According to r2SCAN, hexagonal GaSrAsO (P63mc) (at 600 K) has a lattice component of thermal conductivity (κl) of 4.0 W/mK, an isotopically pure κph of 4.1 W/mK, a polycrystalline lattice thermal conductivity (100 nm grain size) of 3.2 W/mK, a lattice thermal diffusivity (D_lat) of 2.1 mm²/s, a CV of 1.94 MJ/(m³ K) and a heat-capacity-weighted anharmonic linewidth-to-frequency ratio in percent of 2.3.
According to r2SCAN, trigonal IrSnSrO6 (P-31c) (at 600 K) has an a-axis lattice thermal conductivity of 3.2 W/mK, a LTC along the b-axis of 3.2 W/mK and a c-axis lattice thermal conductivity of 1.7 W/mK.